RuNiHfSc (#216) | DFT-r2SCAN | nearest neighbours (Hf–Ni): 2.76 Å | nearest neighbours (Sc–Ni): 2.76 Å | nearest neighbours (Sc–Ru): 2.76 Å
Ga$_2$AgPd$_3$ (#123) | DFT-r2SCAN | nearest neighbours (Pd–Ga): 2.56 Å | nearest neighbours (Pd–Ag): 2.87 Å
Na4Al3Ge3O12I (P-43n) | DFT-r2SCAN | nearest neighbours (Ge–O): 1.74 Å | nearest neighbours (Al–O): 1.75 Å | nearest neighbours (Na–O): 2.31 Å | nearest neighbours (Na–I): 3.07 Å
InRh$_2$Y$_2$ (#71) | DFT-r2SCAN | nearest neighbours (Rh–Rh): 2.66 Å | nearest neighbours (Rh–In): 2.73 Å | nearest neighbours (Y–Rh): 2.91 Å
Ga$_2$YCa (#123) | DFT-r2SCAN | nearest neighbours (Y–Ga): 3.09 Å | nearest neighbours (Ca–Ga): 3.16 Å
ZnCu$_4$Sr$_2$Ge$_3$ (#115) | DFT-r2SCAN | nearest neighbours (Cu–Ge): 2.48 Å | nearest neighbours (Cu–Zn): 2.49 Å | nearest neighbours (Sr–Ge): 3.24 Å
Pt$_5$Pd$_2$Co (#139) | DFT-r2SCAN | nearest neighbours (Co–Pt): 2.72 Å | nearest neighbours (Pt–Pt): 2.72 Å | nearest neighbours (Pd–Pd): 2.75 Å
C$_{13}$H$_{12}$N$_2$O$_2$ (#2) | r2SCAN+rVV10 | nearest neighbours (C–H): 1.08 Å | nearest neighbours (C–N): 1.16 Å | nearest neighbours (C–C): 1.33 Å | nearest neighbours (C–O): 1.41 Å
ZnAu$_2$Ta (#123) | DFT-r2SCAN | nearest neighbours (Au–Zn): 2.75 Å | nearest neighbours (Ta–Au): 2.88 Å
ordered Cs$_{0.8}$Rb$_{0.2}$F (#87) | DFT-r2SCAN | nearest neighbours (Rb–F): 2.85 Å | nearest neighbours (Cs–F): 2.95 Å
Rh$_2$MgSb (#123) | DFT-r2SCAN | nearest neighbours (Mg–Rh): 2.75 Å | nearest neighbours (Rh–Sb): 2.75 Å
HgRb$_2$SeBr$_6$ (#139) | r2SCAN+rVV10 | nearest neighbours (Hg–Br): 2.50 Å | nearest neighbours (Se–Br): 2.58 Å | nearest neighbours (Rb–Br): 3.94 Å